## monoclinic HfO2 (P21/c), interstitial Ni, in its lowest form at each charge
r²SCAN results
remark: the supercell may bias an open shell's anisotropy; not checked against measurements
change in formation energy per unit tensile biaxial strain in the (001) plane for charge state +1 with the Fermi level at the valence band maximum: -125 meV/%
∂E<sub>form</sub>/∂ε for [100] uniaxial loading with free lateral relaxation, tensile strain positive, charge +1, Fermi energy at the VBM: -62 meV/%

## (101)-oriented α-cristobalite SiO<sub>2</sub> with a single-silanol surface concentration of 4.9 × 10¹⁴ cm⁻², surface O atom (bonded to Si, and to Si of the adsorbate; level with the adsorbate-free surface's top heavy atom) beside the adsorbed product of the step O-SiMe2(OMe)* + O3 → O-SiMe(OMe)(OOOMe)* (earlier: SiMe2(OMe)2 binds at O-H and loses OMe as MeOH), adsorption density 0.61 nm⁻²
r2SCAN on r2SCAN+rVV10 geometries results
remark: the product may have lower forms
Q<sub>Bader</sub> of O (ground state): -1.63 e
Bader charge on O in the core-hole state, including the charge of the hole: -0.90 e